{"formula": "bixbyite In2O3", "sg": "Ia-3", "case": "point defect C_{In}, 24d Wyckoff site with 6 oxygen neighbors, average site–O distance 2.19 Å", "xc": "DD-RSH-CAM + a hydrogenic model with r²SCAN's band mass", "remark": "the host's gap may be too wide; this method missed its lab check", "(+/0) donor level above the valence band [eV]": 3.65, "(+/0) donor level below the conduction band [eV]": 0.03}
{"formula": "tetragonal ZrO2", "sg": "P42/nmc", "case": "point defect Ni_{Zr}", "xc": "G0W0@r²SCAN + r²SCAN relaxation energies", "remark": "less sure for a partly filled d or f shell; the host's gap may be too narrow; not converged with the cell's size; not checked against measurements", "(3-/4-) transition level above the valence band [eV]": 5.39}
{"formula": "Mn_W-V_S defect pair in a free-standing 2H-WS2 monolayer", "xc": "r²SCAN+rVV10", "remark": "such values missed their lab check", "(-/2-) double acceptor level above the valence band [eV]": 2.64, "(-/2-) double acceptor level below the conduction band [eV]": -0.66, "ε(-1/-2) − E_vac [eV]": -3.32}
{"formula": "cubic Y2O3", "sg": "Ia-3", "case": "Cl on O's site", "xc": "HSE06 hybrid DFT", "remark": "a lower state may be missing; the carriers may be the host's own; a charge may not be stable; the host's gap may be too narrow; this method missed its lab check", "(0/-) acceptor level above the valence band [eV]": 5.50, "(0/-) acceptor level below the conduction band [eV]": 0.16}
{"formula": "4H-SiC", "case": "point defect Ni_{Si}, lattice site of multiplicity 2 and Wyckoff letter b, bonded to 4 C, bond lengths averaging 1.89 Å", "xc": "DD-RSH-CAM", "remark": "less sure for a partly filled d or f shell; this method missed its lab check", "(+/0) donor level above the valence band [eV]": 0.45, "(+/0) donor level below the conduction band [eV]": 2.89, "(0/-) acceptor level above the valence band [eV]": 0.77, "(0/-) acceptor level below the conduction band [eV]": 2.56, "(-/2-) double acceptor level above the valence band [eV]": 1.94, "(-/2-) double acceptor level below the conduction band [eV]": 1.40}
{"formula": "monoclinic HfO2", "sg": "P21/c", "case": "Mn on Hf's site, net spin 4 μB at charge +1 and 3 μB at charge 0", "xc": "HSE06 hybrid DFT", "remark": "the spin is unsure; the host itself traps this carrier about as well", "(+/0) donor level above the valence band [eV]": 0.54, "(+/0) donor level below the conduction band [eV]": 5.18}
{"formula": "alpha-quartz SiO2", "sg": "P3221", "case": "point defect F_{i}", "xc": "r²SCAN with HSE06 band edges", "remark": "a lower state may be missing; the host's gap may be too narrow; the carriers probably lie mostly on the host's atoms", "(0/-) acceptor level above the valence band [eV]": 2.16, "(0/-) acceptor level below the conduction band [eV]": 5.63}
{"formula": "Si", "case": "point defect B_{i}, global-minimum configuration found for each charge state", "xc": "DD-r²SCAN", "(+/-) transition level above the valence band [eV]": 0.84, "pressure coefficient of ε(+1/-1) − E_V [meV/GPa]": 14, "pressure dependence of the (+1/-1) level depth below E_C, d(E_C − E_T)/dP [meV/GPa]": -31}